* CdHgSe3Zn (#9), [010] axis strained uniaxially by -2%: hybrid DFT (HSE06) (remark: without LO-TO splitting) top optical phonon 208 cm-1
* AlIn4N2Sb3 (#160): PET-OMat-S (machine-learned potential) (remark: without LO-TO splitting) top optical phonon 653 cm-1
* As3Ge2PPb2 (#5), at the lattice parameters of Cd2Ge2PAs3: PET-OMAD-S (machine-learned potential) (remark: without LO-TO splitting) top optical phonon 378 cm-1
* InMgPt2 (#139), (001) biaxial strain, ε = -3%: DFT (r2SCAN) (remark: without LO-TO splitting) top optical phonon 308 cm-1
* BrFILa (#160): vdW-DF-C09 (remark: without LO-TO splitting) top optical phonon 313 cm-1
* Si3Sn (#59), (010) biaxial strain, ε = -2.25%: hybrid DFT (HSE06) (remark: without LO-TO splitting) top optical phonon 517 cm-1
* AgInMgPt (#216): PET-OMAD-S (machine-learned potential) (remark: without LO-TO splitting) top optical phonon 238 cm-1
* CoSc2 (#140), at the lattice parameters of Nb2Co: PET-OMat-S (machine-learned potential) (remark: without LO-TO splitting) top optical phonon 277 cm-1